Simulation summary

| Compound | Space group | Case | Theory | Result |
|---|---|---|---|---|
| In₃Te₄ | R-3m, #166 | +3% uniaxial strain along [0001], other dimensions held | HSE06+D3(BJ) | calculated E_gap 0.00 eV |
| ordered Zr₀.₇₅Ti₀.₂₅As | P3m1, #156 | - | DFT-r2SCAN | lattice parameter a 3.787 Å; c-axis lattice parameter 12.68 Å; D_calc 6.551 g/cm3; mean nearest-neighbor separation 2.658 Å |
| GdYIn₂Al₄ | P4/mmm, #123 | - | DFT-r2SCAN | polycrystalline shear wave velocity 3.143 km s⁻¹; θD^el 373.8 K |
| Zr₂Ga₃ | Cmcm, #63 | - | PET-MAD-S 1.6 (machine-learned potential) | lowest zone-center optical phonon frequency (negative if imaginary) 64.35 cm^-1 |